Computed values

We ran DFT (LDA) on Ru₂RhNiAl₄ (P4mm) and found that its theoretical VBM–CBM gap is 0.00 eV.